Simulation summary

crystal, space group, expt., functional, remark, result
Pt2TiO6, Pbcn, -, HSE06, -, "BTE-calculated a-axis lattice thermal conductivity κ_L at T = 300 K at the HSE06 level 13.56 W/(m·K); lattice thermal conductivity along the b axis at 300 K from the Boltzmann transport equation with HSE06 22.11 W/(m·K); c-axis κ_l at T = 300 K obtained by solving the BTE at the HSE06 level 28.38 W/(m·K); mean free path above which phonons carry half of the heat at 300 K (Boltzmann transport, HSE06) 115.5 nm; mean phonon thermal conductivity κ_ph at 300 K for isotopically pure material (Boltzmann transport, HSE06) 21.55 W/(m·K); 4ph share of the total scattering rate of heat-carrying phonons at 300 K (HSE06 phonon BTE) 3.6 %"
KNaEuNbO5, "P4/nmm, tetragonal", -, HSE06, without scattering by spins, "BTE-calculated a-axis lattice thermal conductivity κ_L at T = 300 K at the HSE06 level 3.32 W/(m·K); lattice thermal conductivity along the b axis at 300 K from the Boltzmann transport equation with HSE06 3.32 W/(m·K); c-axis κ_l at T = 300 K obtained by solving the BTE at the HSE06 level 2.17 W/(m·K); mean phonon thermal conductivity κ_ph at 300 K for isotopically pure material (Boltzmann transport, HSE06) 2.94 W/(m·K); HSE06 BTE lattice thermal conductivity κ_L in the best-conducting direction at 300 K 3.32 W/(m·K)"
ordered In0.25Ga0.75As, "I-42m, tetragonal", -, HSE06, -, "BTE-calculated a-axis lattice thermal conductivity κ_L at T = 300 K at the HSE06 level 23.49 W/(m·K); lattice thermal conductivity along the b axis at 300 K from the Boltzmann transport equation with HSE06 23.49 W/(m·K); c-axis κ_l at T = 300 K obtained by solving the BTE at the HSE06 level 21.97 W/(m·K); mean free path above which phonons carry half of the heat at 300 K (Boltzmann transport, HSE06) 265.6 nm; mean phonon thermal conductivity κ_ph at 300 K for isotopically pure material (Boltzmann transport, HSE06) 23.18 W/(m·K); 4ph share of the total scattering rate of heat-carrying phonons at 300 K (HSE06 phonon BTE) 9.0 %"
BaAu2SnTe4, "I222, orthorhombic", -, HSE06, -, "BTE-calculated a-axis lattice thermal conductivity κ_L at T = 300 K at the HSE06 level 0.53 W/(m·K); lattice thermal conductivity along the b axis at 300 K from the Boltzmann transport equation with HSE06 0.21 W/(m·K); c-axis κ_l at T = 300 K obtained by solving the BTE at the HSE06 level 0.38 W/(m·K); mean free path above which phonons carry half of the heat at 300 K (Boltzmann transport, HSE06) 8.3 nm; mean phonon thermal conductivity κ_ph at 300 K for isotopically pure material (Boltzmann transport, HSE06) 0.37 W/(m·K); 4ph share of the total scattering rate of heat-carrying phonons at 300 K (HSE06 phonon BTE) 19.3 %"
triclinic nickel metavanadate, -, -, HSE06, without scattering by spins, "BTE-calculated a-axis lattice thermal conductivity κ_L at T = 300 K at the HSE06 level 4.61 W/(m·K); lattice thermal conductivity along the b axis at 300 K from the Boltzmann transport equation with HSE06 4.34 W/(m·K); c-axis κ_l at T = 300 K obtained by solving the BTE at the HSE06 level 4.56 W/(m·K); mean phonon thermal conductivity κ_ph at 300 K for isotopically pure material (Boltzmann transport, HSE06) 4.46 W/(m·K); HSE06 BTE lattice thermal conductivity κ_L in the best-conducting direction at 300 K 5.52 W/(m·K)"
β′-MoO3, P21/c, -, HSE06, -, "BTE-calculated a-axis lattice thermal conductivity κ_L at T = 300 K at the HSE06 level 7.51 W/(m·K); lattice thermal conductivity along the b axis at 300 K from the Boltzmann transport equation with HSE06 3.08 W/(m·K); c-axis κ_l at T = 300 K obtained by solving the BTE at the HSE06 level 3.64 W/(m·K); mean free path above which phonons carry half of the heat at 300 K (Boltzmann transport, HSE06) 4.1 nm; mean phonon thermal conductivity κ_ph at 300 K for isotopically pure material (Boltzmann transport, HSE06) 4.80 W/(m·K); 4ph share of the total scattering rate of heat-carrying phonons at 300 K (HSE06 phonon BTE) 15.0 %"
MgNiO2, "I4_1/amd, tetragonal", -, HSE06, without scattering by spins, "BTE-calculated a-axis lattice thermal conductivity κ_L at T = 300 K at the HSE06 level 35.62 W/(m·K); lattice thermal conductivity along the b axis at 300 K from the Boltzmann transport equation with HSE06 35.62 W/(m·K); c-axis κ_l at T = 300 K obtained by solving the BTE at the HSE06 level 34.53 W/(m·K); mean phonon thermal conductivity κ_ph at 300 K for isotopically pure material (Boltzmann transport, HSE06) 36.17 W/(m·K); HSE06 BTE lattice thermal conductivity κ_L in the best-conducting direction at 300 K 35.62 W/(m·K)"
ditellurium pentoxide, "C2/c, monoclinic", -, HSE06, -, "BTE-calculated a-axis lattice thermal conductivity κ_L at T = 300 K at the HSE06 level 5.17 W/(m·K); lattice thermal conductivity along the b axis at 300 K from the Boltzmann transport equation with HSE06 2.97 W/(m·K); c-axis κ_l at T = 300 K obtained by solving the BTE at the HSE06 level 7.58 W/(m·K); mean free path above which phonons carry half of the heat at 300 K (Boltzmann transport, HSE06) 35.4 nm; mean phonon thermal conductivity κ_ph at 300 K for isotopically pure material (Boltzmann transport, HSE06) 5.57 W/(m·K); 4ph share of the total scattering rate of heat-carrying phonons at 300 K (HSE06 phonon BTE) 6.7 %"
cotunnite hafnium oxide, -, "HfO2 (monoclinic, P21/c): thermal conductivity = 1.67 W/(m K) (311 K); HfO2 (phase not stated): thermal conductivity = 1.7 W/(m K) (typical insulator ceramic)", HSE06, -, "BTE-calculated a-axis lattice thermal conductivity κ_L at T = 300 K at the HSE06 level 7.36 W/(m·K); lattice thermal conductivity along the b axis at 300 K from the Boltzmann transport equation with HSE06 8.20 W/(m·K); c-axis κ_l at T = 300 K obtained by solving the BTE at the HSE06 level 5.73 W/(m·K); mean free path above which phonons carry half of the heat at 300 K (Boltzmann transport, HSE06) 9.8 nm; mean phonon thermal conductivity κ_ph at 300 K for isotopically pure material (Boltzmann transport, HSE06) 7.12 W/(m·K); 4ph share of the total scattering rate of heat-carrying phonons at 300 K (HSE06 phonon BTE) 9.4 %"
CaV4O10, "Pmm2, orthorhombic", -, HSE06, without scattering by spins, "BTE-calculated a-axis lattice thermal conductivity κ_L at T = 300 K at the HSE06 level 6.26 W/(m·K); lattice thermal conductivity along the b axis at 300 K from the Boltzmann transport equation with HSE06 3.87 W/(m·K); c-axis κ_l at T = 300 K obtained by solving the BTE at the HSE06 level 1.53 W/(m·K); mean phonon thermal conductivity κ_ph at 300 K for isotopically pure material (Boltzmann transport, HSE06) 3.90 W/(m·K); HSE06 BTE lattice thermal conductivity κ_L in the best-conducting direction at 300 K 6.26 W/(m·K)"
Y2ScN3, "P-3m1, trigonal", -, HSE06, -, "BTE-calculated a-axis lattice thermal conductivity κ_L at T = 300 K at the HSE06 level 12.74 W/(m·K); lattice thermal conductivity along the b axis at 300 K from the Boltzmann transport equation with HSE06 12.74 W/(m·K); c-axis κ_l at T = 300 K obtained by solving the BTE at the HSE06 level 11.97 W/(m·K); mean free path above which phonons carry half of the heat at 300 K (Boltzmann transport, HSE06) 22.2 nm; mean phonon thermal conductivity κ_ph at 300 K for isotopically pure material (Boltzmann transport, HSE06) 12.49 W/(m·K); 4ph share of the total scattering rate of heat-carrying phonons at 300 K (HSE06 phonon BTE) 8.6 %"
Mg3CdO4, Pmn21, -, HSE06, -, "BTE-calculated a-axis lattice thermal conductivity κ_L at T = 300 K at the HSE06 level 21.89 W/(m·K); lattice thermal conductivity along the b axis at 300 K from the Boltzmann transport equation with HSE06 20.47 W/(m·K); c-axis κ_l at T = 300 K obtained by solving the BTE at the HSE06 level 25.71 W/(m·K); mean free path above which phonons carry half of the heat at 300 K (Boltzmann transport, HSE06) 245.6 nm; mean phonon thermal conductivity κ_ph at 300 K for isotopically pure material (Boltzmann transport, HSE06) 23.59 W/(m·K); 4ph share of the total scattering rate of heat-carrying phonons at 300 K (HSE06 phonon BTE) 5.1 %"
Sm2B4O9, P-1, -, HSE06, -, "BTE-calculated a-axis lattice thermal conductivity κ_L at T = 300 K at the HSE06 level 5.22 W/(m·K); lattice thermal conductivity along the b axis at 300 K from the Boltzmann transport equation with HSE06 4.17 W/(m·K); c-axis κ_l at T = 300 K obtained by solving the BTE at the HSE06 level 4.72 W/(m·K); mean free path above which phonons carry half of the heat at 300 K (Boltzmann transport, HSE06) 54.3 nm; mean phonon thermal conductivity κ_ph at 300 K for isotopically pure material (Boltzmann transport, HSE06) 4.63 W/(m·K); 4ph share of the total scattering rate of heat-carrying phonons at 300 K (HSE06 phonon BTE) 4.4 %"
Be2PN3, "Pnma, orthorhombic", -, HSE06, -, "BTE-calculated a-axis lattice thermal conductivity κ_L at T = 300 K at the HSE06 level 109.75 W/(m·K); lattice thermal conductivity along the b axis at 300 K from the Boltzmann transport equation with HSE06 81.39 W/(m·K); c-axis κ_l at T = 300 K obtained by solving the BTE at the HSE06 level 106.53 W/(m·K); mean free path above which phonons carry half of the heat at 300 K (Boltzmann transport, HSE06) 141.0 nm; mean phonon thermal conductivity κ_ph at 300 K for isotopically pure material (Boltzmann transport, HSE06) 99.51 W/(m·K); 4ph share of the total scattering rate of heat-carrying phonons at 300 K (HSE06 phonon BTE) 2.3 %"
Rb3Ca2VMo2O12, "Cc, monoclinic", -, HSE06, -, "BTE-calculated a-axis lattice thermal conductivity κ_L at T = 300 K at the HSE06 level 0.71 W/(m·K); lattice thermal conductivity along the b axis at 300 K from the Boltzmann transport equation with HSE06 0.67 W/(m·K); c-axis κ_l at T = 300 K obtained by solving the BTE at the HSE06 level 0.83 W/(m·K); mean free path above which phonons carry half of the heat at 300 K (Boltzmann transport, HSE06) 10.0 nm; mean phonon thermal conductivity κ_ph at 300 K for isotopically pure material (Boltzmann transport, HSE06) 0.75 W/(m·K); 4ph share of the total scattering rate of heat-carrying phonons at 300 K (HSE06 phonon BTE) 22.8 %"